First-principles data

According to r²SCAN, a (101) slab of chalcopyrite copper aluminum disulfide (terminated by Cu over S and Cu, from the bulk band edges) has a conduction band minimum below the vacuum level of 3.14 eV.

According to r²SCAN, the (311) surface of R-Nb2O5 in C2/m (ending in half a plane of O over half a plane of Nb, half a plane of O and O) has a specific surface energy of 0.62 J/m².

At the DD-RSH-CAM level, an oxygen vacancy (V$_\text{O}$) in orthorhombic strontium scandate in #62 (Wyckoff 4c, x = 0.07, y = 0.25, z = 0.57) (remark: further charges may be stable) shows an E(2+/+) - E$_{VBM}$ of 3.88 eV, an E$_{CBM}$ - E(2+/+) of 2.65 eV, an E(+/0) - E$_{VBM}$ of 4.99 eV and an E$_{CBM}$ - E(+/0) of 1.54 eV.

At the r2SCAN with HSE06 band edges level, a fluorine-on-oxygen substitution (F$_\text{O}$) in monoclinic Sr$_{2}$MgTeO$_{6}$ in #12 (crystallographic position 8j, x/a = 0.02, y/b = 0.26, z/c = 0.28) (remark: further charges may be stable) shows an E(+/−) - E$_{VBM}$ of 3.61 eV and an E$_{CBM}$ - E(+/−) of 0.97 eV.

At the r²SCAN level, a neutral phosphorus vacancy (V$_\text{P}$) in monoclinic Ca$_{2}$P$_{2}$Se$_{6}$ in #14 (P-rich conditions) shows a formation energy of the unrelaxed defect of 5.41 eV and a net moment change of 1 Bohr magnetons.

According to r²SCAN, a (101) slab of orthorhombic RbHg$_{2}$ in #74 (terminated by 2 Hg over Rb) has a specific surface energy of 0.32 J/m².

According to r²SCAN, a randomly substituted solid solution of V$_{0.5}$Sc$_{0.5}$Ni$_{2}$Sn in #225 has an average magnitude of the local V spin moment (atomic spheres) of 0.70 Bohr magnetons.

At the r²SCAN level, a (001) slab of tetragonal LaNiRuSi$_{2}$ in #119 (terminated by a half-occupied layer of La over Si) shows a work function of 1.93 eV.